Calculated properties

harmonic transition-state theory on r2SCAN+rVV10//rev-vdW-DF2 gives the reaction Ni(cyclo[C(CHCH3)CHCHCHCH])(EtCp)* → Ni(EtCp)* + cyclo[C(CHCH3)CHCHCHCH]* on Al/Ni-terminated NiAl(110) (remark: the same calculation in rev-vdW-DF2 missed its lab check on barriers; an adsorbate's ring lies on the surface, and has nearly left its metal; no saddle, as the path falls straight to the products) a log10 of the rate constant of the forward reaction in s⁻¹ at 200 °C of 10.3, a log10 of the rate constant of the forward reaction in s⁻¹ at 300 °C of 10.8 and a log10 of the rate constant of the forward reaction in s⁻¹ at 400 °C of 11.2.

harmonic transition-state theory on rev-vdW-DF2 gives Ti<sub>5</sub>Si<sub>3</sub>(0001), Si/Ti-terminated: cyclo[CH<sub>2</sub>CH<sub>2</sub>CH<sub>2</sub>CH<sub>2</sub>CH<sub>2</sub>CH<sub>2</sub>]* → cyclo[CH<sub>2</sub>CH<sub>2</sub>CH<sub>2</sub>CH<sub>2</sub>CH<sub>2</sub>CH]* + H* (remark: this method missed its lab check on barriers; the program warned about an electronic state) a log10 of the rate constant of the forward reaction in s⁻¹ at 200 °C of 8.3, a log10 of the rate constant of the forward reaction in s⁻¹ at 300 °C of 8.9, a log10 of the rate constant of the forward reaction in s⁻¹ at 400 °C of 9.4, a log10 of the reverse rate coefficient in s⁻¹ per surface site at 300 °C, for unit coverages of the reacting species of -5.5 and a log10 of the reactive sticking coefficient at 300 °C of -0.7.

harmonic transition-state theory on RPBE//rev-vdW-DF2 predicts that the reaction MoO2(acac)2* → MoO(acac)2* + O* on Mo(110) precovered with 4.6 O per nm² (1.75 nm² cell, acac: acetylacetonate) (remark: the barrier may be too high, as the path starts above the reactants' lowest state; the saddle has no imaginary mode on a rigid slab; may be too fast, as any rise to the separated fragments isn't counted) has a log10 of the rate constant of the forward reaction in s⁻¹ at 200 °C of 6.5, a log10 of the rate constant of the forward reaction in s⁻¹ at 300 °C of 7.7, a log10 of the rate constant of the forward reaction in s⁻¹ at 400 °C of 8.5 and a base-10 logarithm of the reaction probability per incident gas molecule at 300 °C, if not blocked by the layer of 0.0.

harmonic transition-state theory on rev-vdW-DF2 gives the reaction NiCl<sub>2</sub>* + H* → NiCl* + HCl* on the Ni(111) surface (remark: this method missed its lab check on barriers; the saddle is only one stage's, and another may be higher; DFT didn't follow the whole path) a log10 of the forward rate constant in site⁻¹ s⁻¹ at 200 °C and unit coverages of -5.4, a log10 of the forward rate constant in site⁻¹ s⁻¹ at 300 °C and unit coverages of -1.8, a log10 of the forward rate constant in site⁻¹ s⁻¹ at 400 °C and unit coverages of 0.7 and a log10 of the reverse rate coefficient in s⁻¹ per surface site at 300 °C, for unit coverages of the reacting species of 12.2.

harmonic transition-state theory on rev-vdW-DF2 predicts that the reaction Ru(EtCp)2* + O* → Ru(cyclo[C(CH2CH3)CCHCHCH])(EtCp)* + OH* on Ru(10-15) precovered with 5.9 O per nm² (1.69 nm² cell) (remark: this method missed its lab check on clean surfaces' barriers; the layer rearranges into a higher form than its reference, and a lower one may exist; an adsorbate's ring lies on the surface, and has nearly left its metal; an adsorbed state may be short-lived; the search may have missed a lower arrangement of the layer; may be too fast, as any rise to the separated fragments isn't counted) has a log10 of the forward rate constant in site⁻¹ s⁻¹ at 200 °C and unit coverages of -2.4, a log10 of the forward rate constant in site⁻¹ s⁻¹ at 300 °C and unit coverages of 0.2 and a log10 of the forward rate constant in site⁻¹ s⁻¹ at 400 °C and unit coverages of 2.1.

harmonic transition-state theory on r2SCAN+rVV10//rev-vdW-DF2 gives the reaction IrCp(CO)2* + O* → Ir(CO)2* + cyclo[CH(O)CHCHCHCH]* on Ir(100) (remark: the same calculation in rev-vdW-DF2 missed its lab check on barriers; an adsorbate's ring lies on the surface, and has nearly left its metal; a much lower path may exist) a log10 of the forward rate constant in site⁻¹ s⁻¹ at 200 °C and unit coverages of -4.4, a log10 of the forward rate constant in site⁻¹ s⁻¹ at 300 °C and unit coverages of -1.2 and a log10 of the forward rate constant in site⁻¹ s⁻¹ at 400 °C and unit coverages of 1.1.

harmonic transition-state theory on RPBE//rev-vdW-DF2 gives Si(CH<sub>3</sub>)<sub>2</sub>(CHCH<sub>2</sub>)* dissociating to Si(CH<sub>3</sub>)<sub>2</sub>* + CH<sub>2</sub>CH* on Al/Cu-terminated η2 CuAl(001) in the b < c < a axis convention a log10 of the rate constant of the forward reaction in s⁻¹ at 200 °C of -1.1, a log10 of the rate constant of the forward reaction in s⁻¹ at 300 °C of 1.7, a log10 of the rate constant of the forward reaction in s⁻¹ at 400 °C of 3.7 and a log10 of the reverse rate coefficient in s⁻¹ per surface site at 300 °C, for unit coverages of the reacting species of 7.1.

harmonic transition-state theory on RPBE//rev-vdW-DF2 predicts that cleavage of SiH<sub>3</sub>Cl* into SiH<sub>2</sub>Cl* and H* on CsCl-structured RuSi(110) with Ru/Si termination and 13.4 preadsorbed O per nm² (supercell area of 0.97 nm²) (remark: the surface itself rearranges; the layer rearranges into a lower form than its reference; it may split as it lands; the layer has a lower arrangement that the search missed; counts from the reactant's rearranged layer; may include a further rebuilding of the surface; may be too fast, as any rise to the separated fragments isn't counted; the reactant is unbound in this method, so this means little) has a log10 of the rate constant of the forward reaction in s⁻¹ at 200 °C of -12.2, a log10 of the rate constant of the forward reaction in s⁻¹ at 300 °C of -8.1 and a log10 of the rate constant of the forward reaction in s⁻¹ at 400 °C of -5.3.

harmonic transition-state theory on r2SCAN+rVV10//rev-vdW-DF2 predicts that surface decomposition of SiHF<sub>2</sub>* to SiHF* + F* on the Si termination of Mo<sub>5</sub>Si<sub>3</sub>(110) (remark: the same calculation in rev-vdW-DF2 missed its lab check on barriers) has a log10 of the rate constant of the forward reaction in s⁻¹ at 200 °C of 0.5, a log10 of the rate constant of the forward reaction in s⁻¹ at 300 °C of 2.7, a log10 of the rate constant of the forward reaction in s⁻¹ at 400 °C of 4.3 and a log10 of the reverse rate coefficient in s⁻¹ per surface site at 300 °C, for unit coverages of the reacting species of 8.5.

harmonic transition-state theory on rev-vdW-DF2 gives the reaction Al(CH3CH(CH2)CH3)2(N(CH3)2)* → Al(CH3CH(CH2)CH3)2* + N(CH3)2* on Al-terminated D023-ZrAl3(110) (remark: this method missed its lab check on barriers) a log10 of the rate constant of the forward reaction in s⁻¹ at 200 °C of 7.8, a log10 of the rate constant of the forward reaction in s⁻¹ at 300 °C of 8.7, a log10 of the rate constant of the forward reaction in s⁻¹ at 400 °C of 9.4, a log10 of the reverse rate coefficient in s⁻¹ per surface site at 300 °C, for unit coverages of the reacting species of 4.9 and a log10 of the reactive sticking coefficient at 300 °C of 0.0.

harmonic transition-state theory on optB88-vdW//rev-vdW-DF2 gives the reaction dmap* → CH3N(CH3)CH2C(CH3)O* + H* on Al-terminated Ni2Al3(10-11) (dmap: 1-dimethylamino-2-propoxide) (remark: the same calculation in rev-vdW-DF2 missed its lab check on barriers; the barrier may be too low, as DFT didn't follow the whole path) a log10 of the rate constant of the forward reaction in s⁻¹ at 200 °C of -1.7, a log10 of the rate constant of the forward reaction in s⁻¹ at 300 °C of 1.0, a log10 of the rate constant of the forward reaction in s⁻¹ at 400 °C of 2.9 and a log10 of the reverse rate coefficient in s⁻¹ per surface site at 300 °C, for unit coverages of the reacting species of -1.2.

harmonic transition-state theory on rev-vdW-DF2 gives AlH<sub>2</sub>(N(CH<sub>3</sub>)<sub>3</sub>)(a) → AlH<sub>2</sub>(a) + N(CH<sub>3</sub>)<sub>3</sub>(a) on mixed Al/Ru-terminated RuAl (110) (remark: this method missed its lab check on barriers) a log10 of the rate constant of the forward reaction in s⁻¹ at 200 °C of -4.0, a log10 of the rate constant of the forward reaction in s⁻¹ at 300 °C of -1.1, a log10 of the rate constant of the forward reaction in s⁻¹ at 400 °C of 1.0 and a log10 of the reverse rate coefficient in s⁻¹ per surface site at 300 °C, for unit coverages of the reacting species of 3.1.

harmonic transition-state theory on optB88-vdW//rev-vdW-DF2 predicts that the reaction Rh(hfac)* → Rh* + hfac* on Rh(100) (hfac: hexafluoroacetylacetonate) (remark: the same calculation in rev-vdW-DF2 missed its lab check on barriers; a bond is so stretched that an adsorbate may be little more than its pieces) has a log10 of the rate constant of the forward reaction in s⁻¹ at 200 °C of 8.9, a log10 of the rate constant of the forward reaction in s⁻¹ at 300 °C of 9.5 and a log10 of the rate constant of the forward reaction in s⁻¹ at 400 °C of 9.9.

harmonic transition-state theory on r2SCAN+rVV10//rev-vdW-DF2 gives the reaction HfCp2(NH)* → HfCp2* + NH* on Hf/N-terminated HfN(100) (remark: the same calculation in rev-vdW-DF2 missed its lab check on barriers; an adsorbate's ring lies on the surface, and has nearly left its metal; the barrier may be far too high, as the path may not begin at the reactant's lowest pose) a log10 of the rate constant of the forward reaction in s⁻¹ at 200 °C of -11.2, a log10 of the rate constant of the forward reaction in s⁻¹ at 300 °C of -7.1 and a log10 of the rate constant of the forward reaction in s⁻¹ at 400 °C of -4.1.

harmonic transition-state theory on rev-vdW-DF2 predicts that the reaction C2H5* → CH3* + CH2* on Co/Si-terminated CoSi2(110) (remark: this method missed its lab check on barriers) has a log10 of the rate constant of the forward reaction in s⁻¹ at 200 °C of -1.8, a log10 of the rate constant of the forward reaction in s⁻¹ at 300 °C of 0.8, a log10 of the rate constant of the forward reaction in s⁻¹ at 400 °C of 2.6 and a log10 of the reverse rate coefficient in s⁻¹ per surface site at 300 °C, for unit coverages of the reacting species of -1.7.

harmonic transition-state theory on rev-vdW-DF2 predicts that the reaction MoO2Br2* → MoOBr2* + O* on Si-terminated Mo3Si(110) precovered with 14.8 H per nm² (1.35 nm² cell) (remark: this method missed its lab check on clean surfaces' barriers; the layer rearranges into a higher form than its reference, and a lower one may exist; the barrier may be too high, as the path starts above the reactants' lowest state; may be too fast, as any rise to the separated fragments isn't counted) has a log10 of the rate constant of the forward reaction in s⁻¹ at 200 °C of -0.8, a log10 of the rate constant of the forward reaction in s⁻¹ at 300 °C of 1.7 and a log10 of the rate constant of the forward reaction in s⁻¹ at 400 °C of 3.4.